DFT results

SnS2(0001) (P-3m1)/MoSe2(0001) (P6_3/mmc) interface / r2SCAN+rVV10 / ideal work of separation: 0.261 J/m2 / closest atomic contact across the interface: 3.51 Å / interfacial dipole: 0.289 eV
Im-3m Li(100) on P4/mmm FeNi(001) / r2SCAN+rVV10 / ideal work of separation: 2.28 J/m2 / closest atomic contact across the interface: 2.54 Å / ΔΦ (film relative to the substrate): -1.54 eV
MoSi2(101) (I4/mmm)/Al2O3(0001) (R-3c) interface / r2SCAN+rVV10 (remark: this method failed a lab check: work of separation) / ideal work of separation: 1.34 J/m2
Ru(0001) (P6_3/mmc)/CdCl2(0001) (R-3m) interface, coincidence cell 2 / r2SCAN+rVV10 (remark: this method failed a lab check: work of separation) / ideal work of separation: 0.728 J/m2
Pnma Sb2Se3(100) on Amm2 BaTiO3(010) / r2SCAN+rVV10 / ideal work of separation: 0.550 J/m2 / closest atomic contact across the interface: 3.00 Å / interfacial dipole: -0.0161 eV
PbTiO3(100) (P4mm)/WS2(0001) (P6_3/mmc) interface / r2SCAN+rVV10 / ideal work of separation: 0.505 J/m2 / closest atomic contact across the interface: 2.85 Å / interfacial dipole: 0.292 eV
Fm-3m Pt(111) on Pm-3m ZrRh3(111) / r2SCAN+rVV10 / ideal work of separation: 5.04 J/m2 / closest atomic contact across the interface: 2.73 Å / ΔΦ (film relative to the substrate): 1.34 eV
Ni(111) (Fm-3m)/Al2O3(0001) (R-3c) interface / r2SCAN+rVV10 (remark: this method failed a lab check: work of separation) / ideal work of separation: 1.21 J/m2